First-principles data

r2SCAN run on Mg5Ti3O8 (magnesium titanium oxide) (P-6m2, hexagonal), (0001) surface plane finished: work function = 4.16 eV
r2SCAN run on Fe2Ge2SiZr3 (Cmcm, orthorhombic), (130) surface plane finished: work function = 4.19 eV